Computed values

At the r2SCAN meta-GGA level, a Si DB backed by three O atoms near the Si0.75Ge0.25(001)/SiO2 interface, Si0.75Ge0.25 strained to Si (3.6 Å into the amorphous SiO2 from interface 2, total charge 0, reaction: Si• + HCl → Si-Cl + H) (remark: one path at one site in one model; the released atom ends up bonded, not free; an end point may not be fully relaxed; the path dips below its start; not checked against measurements) shows an energy of the initial state relative to the neutral dangling bond alone and HCl in the gas of -0.27 eV.

At the r2SCAN meta-GGA level, a Sr atom occupying a Hf lattice site in monoclinic hafnium(IV) oxide (net spin 1 μB at charge +1 and 0 μB at charge 0, in a metastable form at charge 0) (remark: from an extrapolated curve; such values missed their lab check) shows a relaxation energy (charge +1, from the geometry of charge 0) of 0.69 eV and a Huang Rhys factor (charge +1, from the geometry of charge 0) of 19.

According to PBEsol on HSE06 geometries, a Nb atom occupying a Si lattice site in α-quartz silicon(IV) oxide (charge -1, spin 1, about C2 symmetry, nucleus: Nb with 4 O at 1.97 to 2.02 Å, part of the defect and with the most spin) (remark: transition-metal guests' couplings missed their lab check; much of the isotropic part may be the PAW potential's error; the PAW potential put a test molecule's isotropic part far off; the orbital term is left out, and may be large) has an isotropic ⁹³Nb hyperfine coupling a of 154 MHz.

At the HSE06 + Boltzmann transport with a constant mean free path level, ScPtGa in Pnma (r2SCAN structure, axes b < a < c) (remark: not checked against measurements) shows a transverse orbital magnetoresistance Δρ/ρ (averaged over three axes, with field times mean free path at 100 T nm) of 2.4 %, a transverse orbital magnetoresistance Δρ/ρ (averaged over three axes, with field times mean free path at 1000 T nm) of 50 %, a longitudinal orbital magnetoresistance Δρ/ρ (averaged over three axes, with field times mean free path at 100 T nm) of 0.94 % and a longitudinal orbital magnetoresistance Δρ/ρ (averaged over three axes, with field times mean free path at 1000 T nm) of 15 %.

At the rev-vdW-DF2 level, the reaction CoCp(CO)* → Co(Cp)* + CO* on Co/Si-terminated CoSi(100) shows a Co-C distance in the transition state (breaking bond) of 2.27 Å, a magnitude of the transition state's imaginary frequency (rigid slab) of 88 cm-1, a net Bader charge on the adsorbate in the transition state of -0.61 e and a zero-point correction to the forward barrier of -0.03 eV.

According to DFT (PBEsol), Sn at the coincidence interface of Cu(111) with Ti-terminated TiN(111) (one solute atom per 0.66 nm², matched at 4:3 surface cells, rotated by 30°, TiN strained by -2.4% and -2.4%) (remark: the same calculation in r2SCAN missed its lab check; an idealized interface, with no sites tried inside the TiN; the conductor would break within itself first) has a Rice-Wang change in the work of separation per solute atom (negative if embrittling) (solute on the Cu fracture surface) of -1.05 eV.

According to DFT (PBEsol), Al-doped polar orthorhombic HfO2 (Pca2₁) with Al on 6.25% of cation sites and charge-compensating vacancies on 1.56% of O sites ((111) film at +1% biaxial strain, one quasi-random Hf30Al2O63 cell, uniform polarization reversal with the polar and spacer layers swapping roles) (remark: not checked against measurements) has a switching barrier of 59.8 meV per formula unit, an energy of the reversed state relative to the start, with the dopants left in place of 25.4 meV per formula unit and a spontaneous polarization (half the charge switched along c) of 43.2 μC/cm².

According to LC-ωPBE-D3(BJ)/SMD//B3LYP-D4, the aqueous cleavage of the Si-O bond of Si(CH3)2(OH)-OSi(OH)3 (a cluster model of a low-k organosilicate) by HF with H3O⁺ (3 further explicit waters, etchant at 1 mol/L, its parts already together, an alternative to the lowest path found, associative path) (remark: this method missed its lab check) has a Gibbs energy barrier at 25 °C (largest rise from the reactants or any minimum reached first) of 89.0 kJ/mol.